compound	space group	system	functional	remark	result
single molybdenum adatom on molybdenum (110) with iridium on a quarter of the top-layer lattice sites	-	-	transition-state theory on PBEsol with r²SCAN+rVV10's prefactor	not checked against measurements; the added element's arrangement is assumed; the prefactor is assumed, and may be tenfold off	Γ_ex per path for adatom exchange with a surface atom at 25 °C 2.7e-16 s⁻¹; Γ_ex per path for adatom exchange with a surface atom at 100 °C 1.2e-10 s⁻¹; Γ_ex per path for adatom exchange with a surface atom at 250 °C 0.00032 s⁻¹; Γ_ex per path for adatom exchange with a surface atom at 400 °C 1.2 s⁻¹
β-Si₃N₄(0001) with NH₂ and NH coverages of 6.0 and 6.0 nm⁻²	-	band of the skeletal bend at Mo bonded to four N (mixed with the skeletal bend at N bonded to two C and Mo; 2 modes per cell) at the reacting site after the step N-H* + Mo(NtBu)2(NMe2)2 → N-Mo(NtBu)2(NMe2)* + HNMe2, supercell cross-section 1.5 nm²	r²SCAN+rVV10	such values missed their lab check in r2SCAN+rVV10; the product may have lower forms; less sure, as it couples to atoms that were held	mean harmonic wavenumber weighted by IR intensity 336 cm^-1; harmonic freq. (deuterated, H → D) 295 cm^-1
the reaction W(CH3)6* → W(CH3)5* + CH3* on Si-terminated tetragonal WSi2(112) precovered with 6.4 Cl per nm²	-	1.24 nm² cell	optB88-vdW//rev-vdW-DF2	the same calculation in rev-vdW-DF2 missed its lab check on clean surfaces' barriers; the surface itself rearranges; an adsorbed state may be short-lived; only a state on top of the layer, and a chemisorbed one may have been missed; the layer has a lower arrangement that the search missed; the layer rearranges into a higher form than its reference, and a lower one may exist; may include a further rebuilding of the surface; no saddle, as the path falls straight to the products; further bonds break past the saddle	energy of the highest point on the proposed path relative to the adsorbed reactant 0.02 eV
rutile titanium dioxide	P4₂/mnm	vacancy–gallium defect pair (V_O–Ga_Ti), charge +1, atom: O with 1 Ga at 1.89 Å and 2 Ti at 1.90 to 2.05 Å, 1.9 Å from the defect	r²SCAN ΔSCF	such values missed their lab check	O 1s BE shift vs. pristine crystal 0.29 eV; O 1s initial-state CLS vs. defect-free bulk 0.10 eV; screening contribution to the O 1s binding-energy shift with respect to the pristine crystal 0.19 eV
a-Al₂O₃ (7.2 OH/nm²)	-	C atom (bonded to H and 2 C) of intact adsorbed 2,2,6,6-tetramethyl-3,5-heptanedione (enol), θ = 0.45 nm⁻²	PBEsol ΔSCF on r²SCAN+rVV10 geometries	its lab check passed, but had no case like this; one small patch, and a learned potential made the glass; the surface is metastable, as it has a lower form	C 1s binding energy (referenced to the vacuum level of the adsorbate-free surface, calibrated to one measured line) 290.08 eV
interstitial hydrogen in amorphous InGaZnO₄	-	number of atoms: 168, sample index: 4	HSE06 (relaxed in HSE06) + transition-state theory with r²SCAN prefactors	a learned potential made the glass; the activation energy is too high, to judge by measurements	defect diffusivity at 100 °C in charge state +1, as log10(D in cm²/s) -18.7; defect diffusivity at 200 °C in charge state +1, as log10(D in cm²/s) -15.0; defect diffusivity at 300 °C in charge state +1, as log10(D in cm²/s) -12.4; defect diffusivity at 400 °C in charge state +1, as log10(D in cm²/s) -10.7
V2AlC	P63/mmc	La migration by the vacancy mechanism, on Al's site, paired with a vacancy of Al	PBEsol on r²SCAN geometries	the same calculation in r2SCAN missed its lab check; may not be converged with the cell's size; diffusion in real samples may be far faster	Q with thermal equilibrium vacancies (relative to bulk Al) 2.93 eV
the reaction Al(N(CH3)2)2I* → Al(N(CH3)2)I* + N(CH3)2* on Al/Cu-terminated η2-CuAl(001) (axes b < c < a)	-	-	optB88-vdW//rev-vdW-DF2	this method puts whole depositions too far uphill	energy of reaction with all species adsorbed separately 0.34 eV
Si₀.₅Ge₀.₅(100)(2×1) with two H per dimer (one on each atom)	-	etch step (*GeH)(*Si)2Si(OH) + H2O(g) + H2O(g) → (*GeH)(*Si)Si(OH)2 + *SiH + H2O(g) (H2O breaking the Si-Si back bond, with a second H2O as the proton's relay), 1.22 nm² surface cell, reaction at Si breaking its 2.36 Å bond, initial-state bond distances 1.66 Å (O), 2.35 Å (Si), 2.36 Å (Si) and 2.47 Å (Ge)	HSE06-D3(BJ)//r²SCAN+rVV10	r2SCAN+rVV10 missed its lab check on barriers; one random arrangement of the alloy	E_act (adsorbed reactants → TS) 1.65 eV; saddle-point energy relative to the separated-reactant asymptote 0.75 eV; energy barrier for the back reaction from the adsorbed product complex 1.43 eV
amorphous InGaZnO_x (In/Ga/Zn molar ratio 3/2/1)	-	O atom (bonded to 2 In, 1 Ga and 1 Zn; 3.84 Å from the defect) at an O vacancy (charge +2; the missing O was bonded to 2 In, 1 Ga and 1 Zn; nearest metals In at 2.3 Å, In at 2.3 Å, Ga at 2.3 Å, Zn at 2.4 Å and Ga at 3.6 Å)	DFT (r2SCAN)	not checked against measurements; a learned potential made the glass; includes a lasting rearrangement of the glass; without the cell's charged background, about 0.2 eV higher per unit of positive charge; with the core hole its sign may differ	initial-state oxygen 1s core-electron binding energy minus its mean value in the film without defects 0.51 eV; O 1s binding energy shift without final-state effects, relative to the same atom in the absence of the defect 0.11 eV
ferroelectric orthorhombic hafnia	-	zirconium–zirconium defect pair (Zr_Hf–Zr_Hf), charge -1, spin 1/2, about C1 symmetry, nucleus: O with 2 Hf at 2.11 to 2.12 Å and 2 Zr at 2.20 to 2.26 Å, 2.2 Å from the atom with the most spin	PBEsol on HSE06 geometries	the electron may be partly the host's own	a_iso(¹⁷O) -2.84 MHz; anisotropic part b of the ¹⁷O hyperfine interaction (A∥ = a_iso + 2b) -5.52 MHz; eQV_zz/h at the ¹⁷O nucleus 1.13 MHz; site spin magnetisation (Voronoi-cell integration) 0.072 electrons
interstitial H near the interface of HfO2 on GaAs(110)	-	1.7 Å into the amorphous HfO2 from interface 2, the lower (110) face of GaAs against HfO2, bonded to 1 O at charge +1, bonded to 1 Ga + 1 Hf at charge -1	DFT (r2SCAN)	one site in one model; one charge is only metastable; the H stays a proton, with its electrons on the stack's own atoms; its depth differs with its charge; the same calculation in HSE06 missed its lab check	defect transition level (0/-1) above E_V of GaAs -0.10 eV